Relaxed structures from a DFT study of interstitial O near the interface of HfO2/SiO2 on Si(110)

They can include metastable forms and reference structures, such as a clean host or a free molecule. Learned potentials proposed many of the starting structures, and made any amorphous part.

A periodic cell (H4Hf34O131Si122, charge -1, net moment 1 μB), relaxed in r2SCAN:
291
Lattice="10.8885 0 0 0 11.549 0 -0.6497 0.8591 35.8661" pbc="T T T"
Si 2.366 5.893 0.146
Si 8.006 6.033 0.266
Si 1.109 7.958 0.316
Si 6.676 8.016 0.257
Si 7.863 10.088 0.344
Si 2.57 2.185 0.442
Si 6.706 4.011 0.367
Si 2.47 9.92 0.351
Si 6.441 0.43 0.527
Si 1.057 3.984 0.515
Si 1.17 0.297 0.639
Si 8.058 2.098 0.56
Si 3.868 6.012 2.093
Si 5.275 7.941 2.194
Si 5.316 4.121 2.304
Si 9.29 6.021 2.291
Si 10.682 7.951 2.302
Si 3.839 9.838 2.29
Si 9.28 9.898 2.289
Si 5.136 0.246 2.418
Si 3.889 2.235 2.376
Si 10.672 4.094 2.449
Si 10.702 0.225 2.512
Si 9.378 2.161 2.467
Si 2.557 6.028 4.135
Si 7.972 6.03 4.235
Si 1.141 7.931 4.236
Si 6.574 7.934 4.181
Si 7.951 9.848 4.234
Si 1.205 0.23 4.346
Si 6.589 0.23 4.267
Si 2.509 2.196 4.278
Si 7.934 2.164 4.303
Si 1.17 4.133 4.321
Si 6.608 4.121 4.264
Si 2.527 9.827 4.256
Si 3.869 6.02 6.123
Si 5.244 7.924 6.124
Si 5.24 0.233 6.186
Si 10.684 0.228 6.201
Si 3.89 2.175 6.179
Si 9.325 2.168 6.216
Si 5.244 4.1 6.175
Si 10.688 4.102 6.24
Si 9.319 6.026 6.169
Si 10.701 7.93 6.181
Si 9.315 9.85 6.173
Si 3.892 9.851 6.182
Si 1.183 0.228 8.074
Si 6.591 0.237 8.111
Si 2.535 2.161 8.102
Si 7.966 2.159 8.146
Si 6.599 4.086 8.1
Si 2.54 5.999 8.099
Si 7.956 6.014 8.079
Si 1.184 7.94 8.1
Si 6.572 7.924 8.058
Si 7.94 9.84 8.1
Si 2.548 9.853 8.125
Si 1.168 4.086 8.169
Si 10.66 11.747 9.916
Si 5.274 4.055 10.045
Si 9.374 6.03 9.951
Si -0.172 7.949 10.015
Si 5.217 7.914 9.986
Si 9.304 9.846 10.024
Si 5.238 11.778 10.036
Si 3.857 2.166 10.053
Si 9.363 2.15 10.06
Si 10.689 4.096 10.105
Si 3.88 5.963 10.061
Si 3.875 9.856 10.095
Si 8.054 6.022 11.848
Si 6.666 7.91 11.815
Si 1.091 11.743 11.795
Si 2.323 2.186 11.864
Si 6.814 4.051 11.85
Si 1.214 7.897 11.921
Si 6.628 11.796 11.929
Si 8.075 2.082 12.03
Si 2.508 5.958 12.012
Si 8.011 9.848 12.008
Si 2.51 9.862 12.054
Si 0.987 4.093 12.16
Si 3.77 2.362 13.621
Si 5.32 4.111 13.565
Si 5.112 0.469 13.691
Si 5.36 8.009 13.726
Si 4.017 6.031 13.829
Si -0.093 7.781 13.836
Si -0.138 11.748 13.755
Si 9.248 6.009 13.851
Si 9.488 9.704 13.914
Si 4.084 9.94 13.866
Si 9.192 1.913 14.156
Si 10.423 4.005 14.197
O 1.237 0.421 14.698
H 5.786 0.842 14.938
H 8.252 6.22 14.937
O 6.383 8.273 14.971
O 3.21 2.812 15.131
O 5.558 3.975 15.229
O 0.825 7.76 15.227
O 3.438 5.498 15.302
O 8.761 9.289 15.336
O 8.206 1.463 15.408
O 3.876 9.689 15.484
O 0.275 4.248 15.664
Si 4.027 4.052 15.88
Si 7.264 9.19 15.977
O 6.822 10.756 16.019
O 0.45 10.16 16.254
Si 1.239 11.57 16.264
Si 7.564 0.538 16.623
Si 0.882 8.64 16.585
Si 3.411 9.912 17.011
O 2.67 11.362 16.974
O 0.417 1.113 17.053
Si -0.112 4.535 17.212
O 9.431 5.439 17.319
O 2.355 8.69 17.251
O 7.145 8.491 17.395
O 6.428 1.353 17.455
O 3.946 3.938 17.451
O -0.18 8.156 17.665
O 8.71 11.607 17.651
O 10.393 3.196 18.018
O 1.09 5.307 17.975
O 4.485 9.914 18.212
Si 0.378 1.916 18.444
O 7.041 5.869 18.568
Si 8.629 5.747 18.68
Si 6.42 1.765 19.042
O 1.842 2.29 19.028
O 7.223 3.131 19.217
O 8.957 7.313 19.185
Hf 6.814 7.875 19.246
Si 10.411 8.064 19.237
Hf 3.548 3.75 19.389
O 4.9 2.048 19.639
Si 1.265 5.663 19.582
Hf 8.91 11.149 19.58
O -0.231 1.013 19.672
O 4.788 7.854 19.736
Si 4.22 9.41 19.772
O 7.112 0.592 19.943
O 2.838 5.638 19.868
O 0.633 7.121 19.907
O 7.584 9.605 19.919
O 8.974 4.93 20.02
O 10.252 9.457 20.035
O 2.693 9.636 20.181
O 0.555 4.516 20.441
O 4.987 4.721 20.49
Hf 6.994 4.486 20.653
O 5.162 10.058 20.917
O 6.7 6.6 21.008
Hf 1.553 1.397 21.076
O 2.916 2.937 21.145
Hf 4.538 6.538 21.586
O 8.878 11.317 21.607
O 3.151 11.946 21.595
Hf 4.59 2.008 21.798
Hf 10.175 4.902 21.945
Hf 6.861 10.579 21.875
O 6.361 3.052 21.997
O 0.668 11.086 22.002
O 9.643 7.112 22.089
O 3.123 7.857 22.143
Hf 2.493 9.941 22.181
Hf 10.041 9.339 22.267
O 7.981 8.949 22.433
O 8.103 4.954 22.466
O 5.709 0.556 22.609
O 9.533 2.943 22.628
O 1.029 2.008 22.873
Hf 7.751 6.983 22.876
O 0.773 5.464 23.026
O 5.691 7.507 23.043
O 0.95 8.693 23.035
O 3.726 5.456 23.142
Hf 10.056 0.912 23.24
O 3.794 2.462 23.65
Hf 7.669 3.157 23.655
Hf 1.899 6.95 23.654
O 3.856 10.162 23.667
O 9.596 10.474 23.832
O 8.222 1.17 24.057
O 6.477 10.245 24.116
O 6.277 4.874 24.277
Hf 4.915 8.638 24.531
Hf 4.38 4.259 24.641
Hf 5.135 11.96 24.561
Hf 1.92 2.088 24.779
O 5.997 2.343 24.837
O 8.495 6.848 24.763
O 0.16 0.97 25.013
O 3.338 7.524 24.993
O 2.205 4.044 25.218
O 3.263 0.619 25.368
Hf 8.252 10.676 25.433
O 8.287 3.641 25.526
O 0.695 6.774 25.451
O 5.969 7.115 25.901
Hf 7.277 5.525 26.021
O 10.018 9.53 26.072
Hf 9.859 7.594 26.181
O 6.288 11.751 26.232
O 4.018 5.327 26.397
O 4.702 9.385 26.459
O 8.805 0.69 26.612
Hf 7.152 2.151 26.6
Hf 1.875 5.479 26.747
O 7.548 9.444 26.798
O 1.518 1.946 26.883
O 4.335 2.411 27.042
O 6.381 4.117 27.132
Hf -0.081 11.973 27.113
O 8.668 6.217 27.327
Hf 4.475 7.308 27.258
O 1.723 10.796 27.412
Hf 3.216 0.759 27.471
O 0.25 4.649 27.614
O 2.464 7.397 27.622
Hf 5.985 10.104 27.806
O -0.192 7.506 28.038
Hf 4.658 3.951 28.284
O 2.652 4.311 28.296
Hf 1.156 8.99 28.301
O -0.372 1.706 28.55
O 6.758 1.915 28.525
O -0.505 10.439 28.567
O 4.635 11.451 28.561
O 4.981 5.978 28.749
Hf 1.116 2.976 28.757
O 5.443 8.448 28.753
Hf 9.854 5.7 28.956
O 2.6 1.588 29.319
O 7.961 11.355 29.39
O 8.367 4.556 29.656
Si 9.394 10.669 29.825
Si 7.174 1.178 29.898
O 0.311 4.356 30.127
O 1.508 8.789 30.125
O 4.796 3.274 30.195
O 8.936 9.247 30.362
Hf 5.368 7.1 30.453
O 9.762 6.794 30.618
O 3.218 10.382 30.63
Hf 3.949 12.116 30.614
O 8.238 2.128 30.667
O 5.95 12.265 30.827
O 10.21 11.524 30.926
Si 8.194 3.714 31.024
O 7.209 7.388 31.024
Si 8.725 7.883 31.176
O 4.113 8.232 31.307
Si 2.616 8.882 31.384
Si 5.211 4.014 31.585
O 4.792 5.545 31.554
O 0.449 2.341 31.68
Si 0.11 3.951 31.698
O 6.821 3.963 31.832
O 1.912 7.343 32.017
Si -0.261 0.934 32.137
O 9.424 4.083 32.055
O 3.303 12.224 32.529
O 1.124 4.808 32.627
O 8.95 8.31 32.739
O 4.476 3.206 32.807
O 2.276 9.652 32.816
O 9.27 1.236 32.979
Si 1.372 6.373 33.109
O 0.773 11.741 33.12
Si 2.307 11.199 33.25
O -0.106 6.713 33.736
Si 9.584 7.71 34.062
Si 4.328 3.105 34.388
Si 8.937 1.227 34.528
O 2.307 6.434 34.508
O 2.782 3.09 34.912
O 8.444 6.902 34.913
H 5.105 8.845 34.95
O 2.669 11.127 34.871
O 8.133 11.41 34.922
O 5.016 1.755 35.014
O 8.127 2.565 34.987
O 5.044 4.447 35.015
O 10.177 8.899 35.02
O -0.552 1.284 35.304
H -0.559 4.636 35.269

A periodic cell (H4Hf34O131Si122, charge -2), relaxed in r2SCAN:
291
Lattice="10.8885 0 0 0 11.549 0 -0.6497 0.8591 35.8661" pbc="T T T"
Si 2.357 5.886 0.165
Si 2.517 9.892 0.233
Si 6.749 4.017 0.336
Si 7.938 6.114 0.261
Si 1.127 7.943 0.258
Si 7.823 9.975 0.298
Si 2.573 2.166 0.439
Si 6.483 0.376 0.508
Si 1.077 3.966 0.533
Si 1.22 0.249 0.582
Si 8.06 2.078 0.558
Si 3.914 6.017 2.06
Si 5.356 7.929 2.058
Si 9.291 6.005 2.244
Si 10.682 7.943 2.248
Si 3.888 9.787 2.196
Si 9.283 9.879 2.229
Si 5.32 4.1 2.253
Si 5.144 0.223 2.377
Si 9.408 2.129 2.445
Si 3.906 2.205 2.362
Si 10.663 4.088 2.445
Si 10.728 0.194 2.458
Si 2.575 6.015 4.097
Si 6.572 7.911 4.117
Si 6.607 0.2 4.227
Si 6.63 4.103 4.215
Si 7.984 6.027 4.197
Si 1.159 7.914 4.179
Si 2.556 9.807 4.176
Si 7.964 9.82 4.188
Si 1.23 0.201 4.298
Si 7.946 2.142 4.27
Si 2.521 2.179 4.26
Si 1.19 4.113 4.296
Si 5.255 0.213 6.146
Si 5.262 4.087 6.132
Si 3.888 6.005 6.09
Si 9.332 6.009 6.134
Si 5.266 7.911 6.084
Si 10.717 7.915 6.135
Si 3.908 9.825 6.125
Si 9.327 9.829 6.132
Si 10.701 0.207 6.158
Si 9.342 2.147 6.183
Si 3.912 2.155 6.153
Si 10.7 4.089 6.213
Si 1.198 0.208 8.039
Si 7.969 6.005 8.049
Si 6.583 7.908 8.031
Si 6.606 0.218 8.074
Si 2.55 2.146 8.076
Si 7.979 2.145 8.116
Si 1.183 4.068 8.142
Si 6.615 4.071 8.067
Si 2.556 5.984 8.068
Si 1.198 7.921 8.063
Si 2.562 9.838 8.076
Si 7.955 9.825 8.069
Si 9.385 6.013 9.925
Si 10.678 11.739 9.891
Si 9.377 2.134 10.033
Si 3.869 2.151 10.031
Si 5.287 4.043 10.018
Si 3.893 5.949 10.039
Si -0.16 7.935 9.984
Si 5.23 7.902 9.967
Si 9.322 9.831 9.995
Si 5.249 11.766 10.001
Si 10.701 4.086 10.081
Si 3.887 9.84 10.055
Si 6.822 4.034 11.837
Si 8.062 6.009 11.824
Si 6.674 7.894 11.808
Si 1.105 11.737 11.779
Si 2.345 2.179 11.864
Si 1.222 7.884 11.899
Si 6.639 11.781 11.894
Si 8.084 2.07 12.007
Si 2.522 5.953 11.998
Si 8.015 9.837 11.977
Si 2.515 9.854 12.018
Si 1.003 4.08 12.141
Si 3.793 2.347 13.626
Si 5.336 4.103 13.564
Si 5.125 0.449 13.661
Si 5.364 8.005 13.719
Si -0.134 11.732 13.739
Si 4.033 6.014 13.821
Si 9.259 6.003 13.828
Si -0.093 7.787 13.812
Si 4.084 9.926 13.83
Si 9.478 9.697 13.887
Si 9.204 1.902 14.137
Si 10.428 3.999 14.18
O 1.233 0.381 14.71
H 5.837 0.757 14.904
H 8.269 6.219 14.921
O 6.357 8.29 14.998
O 3.235 2.792 15.151
O 5.58 3.965 15.24
O 0.81 7.787 15.226
O 3.453 5.488 15.309
O 8.748 9.308 15.328
O 8.228 1.457 15.419
O 3.857 9.706 15.464
O 0.249 4.239 15.681
Si 4.047 4.045 15.876
Si 7.263 9.196 15.98
O 6.828 10.76 16.106
O 0.422 10.173 16.336
Si 1.237 11.567 16.277
Si 7.585 0.559 16.637
Si 0.876 8.644 16.588
Si 3.409 9.908 16.989
O 2.666 11.357 16.996
O 0.451 1.143 17.067
Si -0.132 4.527 17.219
O 2.356 8.687 17.247
O 9.41 5.43 17.359
O 7.16 8.478 17.406
O 6.469 1.39 17.493
O 3.966 3.943 17.463
O -0.158 8.122 17.688
O 8.732 11.647 17.686
O 1.065 5.295 18.004
O 10.387 3.198 18.057
O 4.48 9.899 18.205
Si 0.4 1.931 18.457
O 7.039 5.868 18.642
Si 8.632 5.755 18.722
Si 6.451 1.78 19.076
O 1.858 2.323 19.06
O 8.954 7.328 19.211
Hf 6.821 7.898 19.248
O 7.253 3.142 19.299
Si 10.421 8.059 19.252
Hf 3.568 3.766 19.39
Si 1.249 5.639 19.607
Hf 8.95 11.16 19.586
O -0.196 1.023 19.695
O 4.927 2.063 19.673
O 4.793 7.868 19.767
Si 4.213 9.422 19.765
O 2.825 5.629 19.88
O 7.599 9.626 19.927
O 7.129 0.597 19.987
O 0.607 7.092 19.954
O 10.268 9.458 20.048
O 8.982 4.965 20.081
O 2.691 9.646 20.197
O 0.554 4.494 20.49
O 4.994 4.758 20.507
Hf 6.994 4.523 20.701
O 5.159 10.092 20.9
Hf 1.557 1.437 21.104
O 6.696 6.636 21.068
O 2.939 2.957 21.181
Hf 4.548 6.574 21.611
O 8.9 11.334 21.619
O 3.148 11.961 21.607
Hf 4.6 2.007 21.812
Hf 6.862 10.619 21.84
Hf 10.178 4.919 21.982
O 0.669 11.11 22.03
O 6.341 3.097 22.066
O 9.633 7.172 22.144
O 3.109 7.872 22.158
Hf 2.491 9.964 22.191
Hf 10.021 9.356 22.278
O 8.111 4.992 22.523
O 7.941 8.992 22.452
O 5.718 0.564 22.641
O 9.539 2.969 22.675
O 1.032 2.012 22.923
Hf 7.743 7.029 22.928
O 0.781 5.501 23.052
O 5.673 7.549 23.109
O 0.943 8.735 23.063
O 3.741 5.455 23.154
Hf 10.063 0.912 23.27
O 3.814 2.401 23.706
Hf 7.68 3.188 23.697
Hf 1.88 7.005 23.679
O 3.848 10.179 23.697
O 9.564 10.485 23.844
O 8.22 1.192 24.09
O 6.453 10.285 24.207
O 6.288 4.913 24.327
Hf 4.38 4.269 24.627
Hf 4.914 8.683 24.603
Hf 5.124 11.996 24.605
Hf 1.922 2.035 24.828
O 8.496 6.942 24.827
O 6 2.376 24.893
O 0.167 0.903 25.045
O 3.34 7.545 25.006
O 2.222 3.989 25.239
Hf 8.227 10.711 25.446
O 0.671 6.803 25.467
O 3.266 12.127 25.457
O 8.288 3.674 25.573
O 5.948 7.137 25.975
Hf 7.29 5.579 26.054
O 9.977 9.631 26.098
Hf 9.904 7.681 26.265
O 6.215 11.798 26.338
O 4.029 5.288 26.423
O 8.778 0.709 26.642
Hf 7.145 2.191 26.642
O 4.677 9.43 26.575
Hf 1.851 5.454 26.746
O 7.518 9.49 26.848
O 1.526 1.845 26.927
O 4.362 2.333 27.191
O 6.371 4.164 27.161
Hf -0.113 11.828 27.16
Hf 4.468 7.34 27.335
O 8.696 6.3 27.353
Hf 3.178 0.694 27.554
O 0.212 4.625 27.608
O 2.456 7.272 27.571
O 1.76 10.686 27.647
Hf 6.029 10.153 27.9
O -0.091 7.533 28.117
Hf 4.612 3.999 28.24
O 2.606 4.27 28.284
O -0.396 1.633 28.541
O 6.735 1.99 28.581
Hf 1.376 8.868 28.643
O 10.304 10.362 28.584
Hf 1.023 2.968 28.753
O 4.911 6.008 28.821
O 5.558 8.47 28.808
O 4.518 11.436 28.904
Hf 9.834 5.742 28.978
O 2.552 1.638 29.347
O 7.873 11.355 29.321
O 8.351 4.546 29.577
Si 9.285 10.576 29.802
Si 7.263 1.23 29.894
O 3.111 8.246 29.898
O 0.283 4.391 30.144
O 4.635 3.206 30.237
O 8.628 9.222 30.313
Hf 5.073 7.242 30.501
O 0.999 9.082 30.521
Hf 4.148 1.094 30.571
O 8.349 2.164 30.622
O 9.519 6.813 30.602
O 6.071 0.892 30.922
O 10.019 11.458 30.919
Si 8.17 3.746 30.964
O 6.937 7.392 31.086
Si 8.474 7.882 31.194
Si 2.32 8.462 31.396
O 0.335 2.284 31.539
O 4.653 5.546 31.515
Si 5.132 4.038 31.594
Si 0.031 3.888 31.686
O 6.746 3.973 31.691
O 1.827 6.968 31.887
O 9.356 4.117 32.029
O 4.111 8.311 31.996
Si -0.355 0.883 32.073
O 3.283 11.764 32.087
O 1.039 4.617 32.715
O 8.804 8.309 32.728
O 2.112 9.456 32.71
O 4.448 3.119 32.775
H 4.27 8.308 32.949
O 0.787 11.712 32.938
O 9.242 1.222 32.974
Si 2.234 11.006 33.079
Si 1.244 6.189 33.152
O -0.235 6.666 33.574
Si 9.512 7.7 34.029
Si 4.364 3.089 34.41
Si 8.943 1.175 34.545
O 2.213 6.407 34.461
O 2.65 11.061 34.664
O 2.819 3.098 34.906
O 5.12 4.439 34.92
O 8.424 6.907 34.922
O 10.231 8.869 34.909
O 8.14 11.359 34.903
O 5.043 1.722 34.976
O 8.165 2.53 34.994
O -0.497 1.214 35.224
H -0.526 4.663 35.266
Si 5.865 8.852 35.837

A periodic cell (H4Hf34O131Si122), relaxed in HSE06:
291
Lattice="10.8885 0 0 0 11.549 0 -0.6497 0.8591 35.8661" pbc="T T T"
Si 2.396 5.83 0.2
Si 8.016 6.002 0.271
Si 1.176 7.89 0.323
Si 6.701 7.971 0.27
Si 2.534 9.849 0.252
Si 6.765 3.959 0.36
Si 7.896 10.03 0.359
Si 6.496 0.375 0.537
Si 8.102 2.043 0.536
Si 2.589 2.122 0.483
Si 1.228 0.215 0.567
Si 1.105 3.921 0.568
Si 3.925 5.952 2.098
Si 5.3 7.899 2.192
Si 3.883 9.79 2.224
Si 5.354 4.061 2.282
Si 9.333 5.972 2.267
Si 10.718 7.908 2.285
Si 9.323 9.844 2.281
Si 5.175 0.196 2.41
Si 9.431 2.09 2.436
Si 3.932 2.172 2.388
Si 10.76 0.162 2.457
Si 10.685 4.047 2.464
Si 2.586 5.98 4.122
Si 6.635 0.175 4.248
Si 6.658 4.065 4.233
Si 8.004 5.989 4.205
Si 1.185 7.885 4.209
Si 6.612 7.885 4.167
Si 2.563 9.787 4.198
Si 7.989 9.799 4.219
Si 1.244 0.178 4.307
Si 7.977 2.11 4.269
Si 2.537 2.152 4.273
Si 1.202 4.083 4.317
Si 5.273 0.193 6.15
Si 5.28 4.058 6.136
Si 3.909 5.973 6.099
Si 9.355 5.983 6.135
Si 5.275 7.885 6.1
Si 10.736 7.888 6.149
Si 3.93 9.806 6.126
Si 9.355 9.804 6.147
Si 10.716 0.187 6.161
Si 3.93 2.131 6.158
Si 9.363 2.123 6.183
Si 10.716 4.063 6.225
Si 7.983 5.981 8.038
Si 6.605 7.886 8.031
Si 1.223 11.739 8.028
Si 6.627 0.2 8.065
Si 2.568 2.128 8.074
Si 7.994 2.127 8.107
Si 1.205 4.046 8.142
Si 6.632 4.048 8.06
Si 2.573 5.96 8.068
Si 1.224 7.898 8.059
Si 2.579 9.818 8.063
Si 7.97 9.805 8.063
Si 9.41 5.994 9.899
Si 10.693 11.727 9.864
Si 3.888 2.136 10.022
Si 9.4 2.12 10.012
Si 5.302 4.026 10.002
Si 3.91 5.929 10.031
Si -0.143 7.916 9.964
Si 5.24 7.884 9.951
Si 3.903 9.824 10.027
Si 9.348 9.815 9.97
Si 5.26 11.751 9.974
Si -0.167 4.07 10.069
Si 1.117 11.735 11.749
Si 2.364 2.171 11.85
Si 6.851 4.02 11.796
Si 8.082 5.995 11.788
Si 6.699 7.876 11.774
Si 6.662 11.766 11.846
Si 1.237 7.866 11.871
Si 8.027 9.822 11.928
Si 8.1 2.054 11.973
Si 2.54 5.939 11.986
Si 2.51 9.844 11.961
Si 1.023 4.071 12.124
Si 5.37 4.101 13.522
Si 5.145 0.432 13.596
Si 3.834 2.345 13.594
Si 5.379 8.008 13.672
Si 4.088 9.92 13.732
Si -0.142 11.715 13.694
Si 4.069 6.005 13.795
Si 9.273 5.996 13.791
Si -0.086 7.784 13.775
Si 9.481 9.69 13.827
Si 9.211 1.899 14.103
Si 10.432 3.991 14.138
O 1.219 11.867 14.665
H 5.869 0.674 14.844
H 8.282 6.207 14.882
O 6.345 8.347 14.954
O 3.294 2.785 15.121
O 5.633 3.959 15.189
O 0.821 7.801 15.178
O 3.511 5.476 15.285
O 8.74 9.341 15.264
O 8.239 1.483 15.395
O 3.845 9.702 15.358
O 0.228 4.227 15.647
Si 4.112 4.034 15.839
Si 7.267 9.239 15.927
O 6.848 10.8 16.113
Si 1.247 11.535 16.233
O 0.423 10.152 16.367
Si 7.619 0.594 16.626
Si 0.912 8.622 16.556
Si 3.434 9.904 16.884
O 2.692 11.345 16.914
O 0.511 1.145 17.017
Si -0.147 4.498 17.185
O 2.405 8.676 17.175
O 9.384 5.375 17.349
O 7.185 8.501 17.344
O 4.054 3.921 17.427
O 6.542 1.427 17.529
O 8.795 11.662 17.634
O -0.061 8.031 17.672
O 10.419 3.162 18.027
O 1.038 5.259 17.981
O 4.512 9.917 18.089
Si 0.486 1.933 18.4
O 7.047 5.9 18.643
Si 8.635 5.761 18.704
O 1.94 2.321 19.008
Si 6.525 1.815 19.11
O 8.982 7.336 19.153
Hf 6.856 7.953 19.174
Si 10.481 8.007 19.227
O 7.309 3.183 19.342
Hf 3.662 3.722 19.345
Hf 9.132 11.145 19.487
O -0.096 1.021 19.64
Si 1.241 5.543 19.584
O 4.778 7.924 19.67
Si 4.23 9.498 19.651
O 5.021 2.066 19.756
O 2.825 5.567 19.811
O 7.729 9.636 19.873
O 7.281 0.63 19.967
O 0.586 6.986 19.974
O 10.385 9.447 19.959
O 8.991 4.999 20.086
O 2.747 9.827 20.14
O 0.567 4.375 20.466
O 5.018 4.801 20.506
Hf 6.993 4.565 20.726
O 5.253 10.147 20.716
O 6.699 6.74 21.013
Hf 1.623 1.47 21.073
O 3.011 2.955 21.13
Hf 4.499 6.663 21.428
O 9.049 11.301 21.526
Hf 6.925 10.781 21.593
O 3.183 12.044 21.815
Hf 10.096 4.668 21.919
Hf 4.594 2.117 21.998
O 3.097 7.984 22.016
O 0.734 11.212 21.987
O 6.395 3.075 22.066
O 9.552 7.469 22.1
Hf 10.006 9.449 22.223
Hf 2.502 10.01 22.154
O 8.079 5.046 22.517
O 7.802 9.231 22.591
O 5.666 12.011 22.631
O 9.451 2.891 22.701
O 1.021 2.17 22.822
O 3.4 5.594 22.792
Hf 7.735 7.147 22.798
O 0.958 8.797 22.939
O 0.519 5.561 22.977
O 5.61 7.42 23.114
Hf 10.149 0.892 23.235
Hf 1.787 6.987 23.437
O 3.75 2.919 23.726
Hf 7.58 2.906 23.753
O 3.795 10.018 23.781
O 8.239 0.983 23.878
O 9.811 10.501 23.889
O 5.963 4.703 24.46
Hf 4.001 4.873 24.547
O 6.297 10.121 24.638
Hf 4.989 11.672 24.586
Hf 1.926 2.311 24.744
O 8.315 6.739 24.74
Hf 4.889 8.49 24.657
O 6.046 1.883 24.791
O 3.334 7.122 24.823
O 0.206 1.165 25.006
O 3.152 0.782 25.261
O 2.095 4.29 25.295
O 0.706 6.805 25.339
Hf 8.3 10.526 25.398
O 7.935 3.527 25.65
Hf 7.138 5.453 26.013
O 5.856 7.093 26.027
O 9.743 9.196 25.997
Hf 9.803 7.314 26.071
O 8.904 12.013 26.459
O 4.538 9.248 26.648
O 5.292 11.823 26.65
Hf 6.412 2.363 26.742
O 3.884 5.456 26.679
Hf 1.756 5.716 26.831
O 1.614 2.04 26.881
Hf -0.091 12.074 27.039
O 7.396 9.83 27.055
O 4.39 2.578 27.214
O 8.6 6.129 27.303
Hf 3.271 0.793 27.41
O 6.211 4.302 27.407
O 1.72 10.837 27.376
Hf 4.491 7.359 27.529
O 0.154 4.652 27.56
O 2.472 7.589 27.649
O -0.08 7.352 27.908
Hf 5.784 10.21 27.95
Hf 1.056 9.036 28.213
Hf 4.394 4.218 28.443
O 6.821 1.705 28.525
O -0.417 1.753 28.477
O 2.451 4.565 28.482
O 10.347 10.446 28.465
Hf 1.051 3.036 28.684
Hf 9.789 5.642 28.947
O 5.505 8.489 28.964
O 4.302 11.431 29.015
O 4.855 6.08 29.088
O 2.632 1.814 29.263
O 7.988 11.307 29.606
O 8.279 4.622 29.733
Si 9.441 10.62 29.806
Si 7.296 1.183 29.961
O 0.197 4.3 30.131
O 1.422 8.923 30.098
O 4.654 3.3 30.333
O 9.066 9.159 30.282
Hf 4.094 1.133 30.59
O 8.342 2.189 30.64
O 9.881 6.773 30.574
Hf 5.445 7.232 30.722
O 6.021 0.93 30.907
O 3.733 8.554 30.946
O 10.328 11.441 30.873
O 7.342 7.304 31.033
Si 8.173 3.743 31.072
Si 8.848 7.844 31.166
Si 2.157 8.483 31.458
O 0.391 2.272 31.643
Si 0.045 3.861 31.698
Si 5.182 4.048 31.724
O 4.833 5.597 31.735
O 6.782 3.899 31.864
O 1.809 7.001 31.949
O 4.707 8.59 32.041
Si -0.273 0.86 32.118
O 9.39 4.083 32.11
O 3.255 11.761 32.11
O 1.104 4.614 32.661
O 9.078 8.306 32.701
O 1.971 9.484 32.675
O 4.429 3.106 32.834
O 9.251 1.092 32.945
Si 2.254 11.014 33.13
O 0.817 11.733 33.081
Si 1.285 6.137 33.208
O -0.182 6.571 33.689
Si 9.591 7.659 34.068
Si 8.961 1.141 34.523
Si 4.357 3.058 34.461
O 2.266 6.358 34.495
O 2.716 10.931 34.69
O 8.15 2.482 34.949
O 2.816 3.064 34.945
O 8.394 6.912 34.852
H 5.153 8.809 34.944
O 8.186 11.322 34.931
O 5.037 1.691 35.017
O 5.117 4.405 34.967
O -0.614 8.803 34.985
O -0.497 1.248 35.226
H -0.489 4.61 35.295
